Simulation summary

At the DD-PBE0 on HSE06 geometries level, an Y–Sc defect pair (Y(Hf)–Sc(Hf)) in monoclinic hafnium oxide (charge -1, spin 1/2, about C1 symmetry, nucleus: O with 1 Sc at 2.15 Å and 2 Hf at 2.17 to 2.22 Å, with the most spin) (remark: this charge is never the stable one) shows an isotropic ¹⁷O HFCC of -41.6 MHz, a ¹⁷O anisotropic HFCC A_aniso (A∥ = A_iso + 2A_aniso) of -118 MHz, a ¹⁷O quadrupolar coupling constant C_Q of -13.9 MHz and a ∫(ρ↑ − ρ↓) dV over the atom's Voronoi cell of 0.791 electrons.
According to HSE, a Fe–C defect pair (Fe(Ga)–C(O)) in β-gallium oxide (C2/m) (charge +3, spin 2, on the Ga site with 6 O at a mean 2.00 Å and the O site with 3 Ga at a mean 1.87 Å, about Cs symmetry, nucleus: O with 1 C at 1.29 Å and 1 Ga at 1.96 Å, 2.71 Å from the atom with the most spin, mean of 2 alike) has an isotropic ¹⁷O HFCC of -2.81 MHz, a ¹⁷O anisotropic HFCC A_aniso (A∥ = A_iso + 2A_aniso) of -1.29 MHz, a ∫(ρ↑ − ρ↓) dV over the atom's Voronoi cell of 0.022 electrons, an atomic s spin population ρ_s (PAW sphere) of 0.001 electrons and a PAW-sphere p spin population of the atom of 0.017 electrons.
According to HSE, Au replacing Al in α-alumina (charge +1, spin 1/2, about C1 symmetry, nucleus: O with 3 Al at 1.87 to 2.02 Å and 1 Au at 1.98 Å, 1.98 Å from the atom with the most spin) has an isotropic ¹⁷O HFCC of -12.2 MHz, a ¹⁷O anisotropic HFCC A_aniso (A∥ = A_iso + 2A_aniso) of -5.69 MHz, a ¹⁷O quadrupolar coupling constant C_Q of -7.75 MHz, an asymmetry parameter η of 0.41, a ∫(ρ↑ − ρ↓) dV over the atom's Voronoi cell of 0.027 electrons and an atomic s spin population ρ_s (PAW sphere) of 0.002 electrons.
According to r²SCAN on HSE06 geometries, Al on Si's site next to B on Si's site in HfSiO4 (I41/amd) (charge -1, spin 1/2, about Cs symmetry, nucleus: O with 1 B at 1.45 Å and 2 Hf at 2.13 to 2.25 Å, 2.5 Å from the atom with the most spin, mean of 2 alike) (remark: in a test radical the isotropic part was over 25% off the all-electron value) has an isotropic ¹⁷O HFCC of -7.25 MHz and a ¹⁷O anisotropic HFCC A_aniso (A∥ = A_iso + 2A_aniso) of -11.8 MHz.
According to DD-PBE0 on HSE06 geometries, a S–Cu defect pair (S(O)–Cu(Zn)) in zinc oxide (ZnO) (charge +2, spin 1/2, about C1 symmetry, nucleus: O with 1 Cu at 1.82 Å and 3 Zn at 1.97 to 2.03 Å, 1.82 Å from the atom with the most spin, mean of 2 alike) has an isotropic ¹⁷O HFCC of -18.5 MHz, a ¹⁷O anisotropic HFCC A_aniso (A∥ = A_iso + 2A_aniso) of -15.1 MHz, a ¹⁷O quadrupolar coupling constant C_Q of -1.43 MHz and a ∫(ρ↑ − ρ↓) dV over the atom's Voronoi cell of 0.082 electrons.
According to r²SCAN on HSE06 geometries, Pt replacing Mg in magnesium oxide (MgO) (charge +1, spin 1/2, about D4h symmetry, nucleus: O with 5 Mg at 2.02 to 2.11 Å and 1 Pt at 2.26 Å, 2.26 Å from the atom with the most spin, mean of 2 alike) (remark: in a test radical the isotropic part was over 25% off the all-electron value) has an isotropic ¹⁷O HFCC of -109 MHz and a ¹⁷O anisotropic HFCC A_aniso (A∥ = A_iso + 2A_aniso) of -27.4 MHz.
According to r²SCAN on HSE06 geometries, Zn replacing Zr in baddeleyite (zirconia) (charge -1, spin 1/2, about C1 symmetry, nucleus: O with 1 Zn at 2.00 Å and 2 Zr at 2.02 to 2.08 Å, 2.72 Å from the atom with the most spin) (remark: this charge is never the stable one; in a test radical the isotropic part was over 25% off the all-electron value) has an isotropic ¹⁷O HFCC of -11.6 MHz and a ¹⁷O anisotropic HFCC A_aniso (A∥ = A_iso + 2A_aniso) of -7.02 MHz.
At the PBEsol on HSE06 geometries level, Bi replacing Y in bixbyite yttrium oxide (charge -3, spin 1/2, on the Y site with 6 O at a mean 2.28 Å, about C1 symmetry, nucleus: O with 3 Y at 2.13 to 2.25 Å, 2.85 Å from the atom with the most spin) (remark: this charge is never the stable one) shows an isotropic ¹⁷O HFCC of -43.1 MHz, a ¹⁷O anisotropic HFCC A_aniso (A∥ = A_iso + 2A_aniso) of -9.98 MHz, a ¹⁷O quadrupolar coupling constant C_Q of -1.32 MHz and a ∫(ρ↑ − ρ↓) dV over the atom's Voronoi cell of 0.085 electrons.